First-principles data

PET-OMat-S (machine-learned potential) gives W2Pd2AgAu in Imma (P = 12 GPa) a volume of 15 Å³/atom.

CHGNet 0.3.0 (machine-learned potential) predicts that gadolinium orthoniobate in I41/a ((001) biaxial strain, ε = -1.2%) has an energy relative to the unstrained cell of 2.844 meV/atom and a mean in-plane stress, positive in tension of -2.851 GPa.

DFT (r2SCAN) predicts that Ru4IrRh3Co6 in Pm has a density of states within about 0.4 eV of the Fermi level of 1.026 states/eV per atom, a spin polarisation near the Fermi level of -32.83 % and a largest spin moment on one atom of 2.119 μB.

hybrid DFT (HSE06) gives RuIr6Ni in P4/mmm a volume of 14 Å³/atom.

DFT (r2SCAN) predicts that chalcopyrite magnesium germanium diphosphide (remark: doubtful) has a mean electron mass of 0.36 m_e.

EAM (force field) predicts that CoNi12Cu3 in P4/mmm has a volume of 11 Å³/atom.

hybrid DFT (HSE06) gives CuFeCoSnGe in Pmma (spin-parallel state) a net moment of 0.3 μB/atom.

SCAN gives ZrPtGe2 in P4/nmm a density of states within about 0.2 eV of the Fermi level of 0.436 states/eV per atom.

rev-vdW-DF2 gives AlB4As3P2 in Fmm2 a density of states within about 0.2 eV of the Fermi level of 0.087 states/eV per atom.

MN15-L gives K2O in P42/mnm a computed band gap of 0.4 eV.

mBJ predicts that Sr2ScTaO6 in P4/mmm has a computed smallest direct gap of 2.782 eV.

r²SCAN+D3(BJ) predicts that ZrTeS4 in P2/m has a mean distance from the Zr site to its 6 nearest neighbours of 2.578 Å.